Simulation summary

According to RPBE//rev-vdW-DF2, the reaction Al(MeCp)I* → Al(MeCp)* + I* on Al-terminated D023-ZrAl3(110) (remark: no saddle was found on the path) has a top of the proposed energy profile, referenced to the adsorbed reactant of 0.00 eV. According to optB88-vdW//rev-vdW-DF2, the reaction Al(CH3)(Cp)* → Al(CH3)* + (Cp)* on Al-terminated NiAl(100) (remark: the same calculation in rev-vdW-DF2 missed its lab check; an adsorbate's ring lies on the surface, and has nearly left its metal; no saddle, as the path falls straight to the products) has a top of the proposed energy profile, referenced to the adsorbed reactant of 0.15 eV. According to optB88-vdW//rev-vdW-DF2, the reaction Co(iPr-amd)2* → Co(iPr-amd)* + iPr-amd* on Co/Si-terminated CoSi(100) (iPr-amd: N,N'-diisopropylacetamidinate) (remark: the same calculation in rev-vdW-DF2 missed its lab check; close to its periodic image, so may depend on the cell's size; no saddle was found on the path) has a top of the proposed energy profile, referenced to the adsorbed reactant of 0.00 eV and an E_max of the proposed path vs. gas-phase reactant of -4.43 eV. According to rev-vdW-DF2, H2O2* dissociation to 2 OH* on Mo(110) pre-covered with 10.7 O atoms/nm² (cell cross-section 1.12 nm^2) (remark: this method missed its lab check on clean surfaces' barriers; an adsorbed state may be short-lived; the layer has a lower arrangement that the search missed; no saddle, as the path falls straight to the products; the top lies below the separated reactants or products) has a top of the proposed energy profile, referenced to the adsorbed reactant of -0.02 eV. According to rev-vdW-DF2, the reaction AlH3(N(CH3)3)* → AlH2(N(CH3)3)* + H* on Ru(0001) precovered with 5.9 Cl per nm² (cell cross-section 1.02 nm^2) (remark: this method missed its lab check on clean surfaces' barriers; no saddle, as the path falls straight to the products; the top lies below the separated reactants or products) has a top of the proposed energy profile, referenced to the adsorbed reactant of -0.03 eV and an E_max of the proposed path vs. gas-phase reactant of -3.51 eV. According to rev-vdW-DF2, SiH2Cl2* dissociation into SiHCl2* and H* on Si-terminated NbSi2(10-12) with 9.1 preadsorbed Cl atoms per nm² (cell cross-section 1.53 nm^2) (remark: this method missed its lab check on clean surfaces' barriers; the surface itself rearranges; the layer rearranges into a lower form than its reference; an adsorbed state may be short-lived; it may split as it lands; the layer has a lower arrangement that the search missed; counts from the reactant's rearranged layer; the top may be too high, as its layer is in a higher form than the reactant's; the search may have missed a lower arrangement of the layer; may include a further rebuilding of the surface; the barrier may be far too high, as the top wasn't joined to the reactant; no saddle, as the path falls straight to the products) has a top of the proposed energy profile, referenced to the adsorbed reactant of 1.34 eV. At the RPBE//rev-vdW-DF2 level, the reaction Rh(C2H4)2(acac)* → Rh(C2H4)(acac)* + C2H4* on Rh(111) precovered with 5.1 C2H5 per nm² (1.57 nm² cell, acac: acetylacetonate) (remark: the barrier may be too high, as the path starts above the reactants' lowest state; no saddle, and the path may rise further; the reactant is unbound in this method, so this means little) shows a top of the proposed energy profile, referenced to the adsorbed reactant of 2.62 eV.